Crystal	Symmetry	System	Functional	Result
hexagonal CsS6Ta2Ti	P-62m	(0001) facet, slab: large	RPBE	hydrogen adsorption energy calculated with the RPBE functional 0.71 eV
orthorhombic Al4Fe3Ni	Pmma	neutral V_Fe, Fe-rich	r2SCAN	formation energy E_f 0.81 eV
rhombohedral magnesium hafnate	R-3	-	a learned potential, on a structure that the potential relaxed and DFT didn't	volume of the MLFF-optimized structure without DFT optimization 11.40 Å3/atom; E_f (MLIP energy and geometry, not DFT-relaxed) -3.522 eV per atom; MLP-predicted formation energy with respect to competing phases for a structure relaxed by the MLP only, without DFT 72 meV/atom
Sr5LaAlHf3Ge2O18	Cm	-	r2SCAN	low-frequency dielectric constant 24.1
Pb5Ru8O26	R-3m	-	r2SCAN	elastic shear modulus 81 GPa; modulus of elasticity in tension 204 GPa
triclinic ordered Sn0.1Ge0.9	P-1	-	r²SCAN+rVV10	E_form 0.02 eV per atom
Tl8Al4Si2Te3Se11	P1	(01-1) surface	r²SCAN+rVV10	ionisation energy I at the semilocal level 4.47 eV; semi-local DFT electron affinity (EA) 2.88 eV
tetragonal BeCu2S4Si	I-4	-	r²SCAN+rVV10	atomic volume 16.4 Å3/atom
Ti2GeSeS4	P21/m	-	HSE06	atomic volume 23.6 Å3/atom
InGeSe3	P-31m	-	r²SCAN+rVV10	elastic shear modulus 18 GPa; modulus of elasticity in tension 45 GPa
KLaVO4	P4/nmm	(001) surface	r2SCAN	ionization potential 1.57 eV
orthorhombic As2Ba2Cd	Pnma	-	HSE06	computed energy band gap 0.91 eV
monoclinic HfO4Pb	P2/c	-	r2SCAN	E_form -2.36 eV per atom
Ba2ZnUO6	Fm-3m	-	HSE06	E_form -2.89 eV per atom
monoclinic AlGa2Hg2InS8	P2	-	HSE06+D3	net magnetic moment μ 0.00 μB/atom
cubic Bi4Cu3La3	I-43d	-	r2SCAN	E_form -0.77 eV per atom